| formula | case | method | remark | result |
|---|---|---|---|---|
| the gas-phase reaction HfBr4 + HF → HfFBr3 + HBr | - | PBE0-D3(BJ) | - | reaction enthalpy at 298 K -16.8 kJ/mol; reaction entropy at 298 K and 1 bar 20 J/(mol K) |
| reaction Al(CH₃)₃(g) + Si₂H₆(g) → Al(SiH₃)(CH₃)₂(g) + SiH₃CH₃(g) | - | CCSD(T)//ωB97X-D3(BJ) | not checked against measurements | reaction enthalpy at 298 K -0.1 kJ/mol |
| gas-phase reaction Al(CH3CH(CH2)CH3)2(acac) → Al(CH3CH(CH2)CH3)(acac) + CH3CH(CH2)CH3 | acac: acetylacetonate | PBE0-D3(BJ) | not checked against measurements | reaction enthalpy at 298 K 299.2 kJ/mol; reaction entropy at 298 K and 1 bar 210 J/(mol K) |
| the gas-phase oxidative addition Pt(CH3)2 + H2O → PtH(CH3)2(OH) | - | PW6B95-D3(BJ)//ωB97X-D3(BJ) | the same calculation in ωB97M-V missed its lab check on transition metals' reaction enthalpies | reaction enthalpy at 298 K 15.6 kJ/mol |
| exchange reaction IrF₆(g) + AlH(CH₃)₂(g) → IrHF₅(g) + Al(CH₃)₂F(g) | - | CCSD(T)//ωB97X-D3(BJ) | not checked against measurements; strong spin-orbit coupling is left out | reaction enthalpy at 298 K -219.2 kJ/mol |
| gas-phase reaction W(OMe)6 → WH(OMe)5 + HCHO | - | PBE0-D3(BJ) | not checked against measurements | reaction enthalpy at 298 K 192.1 kJ/mol; reaction entropy at 298 K and 1 bar 167 J/(mol K) |
| gas-phase reaction HCHO → CO + H2 | - | r2SCAN+rVV10//PBE0-D3(BJ) | not checked against measurements | reaction enthalpy at 298 K 21.4 kJ/mol |
| gas-phase reaction Ni(acac)2 → Ni(acac) + acac | acac: acetylacetonate | ωB97M-V//PBE0-D3(BJ) | not checked against measurements; spin-contaminated; a ground state's spin is unsure | reaction enthalpy at 298 K 362.6 kJ/mol |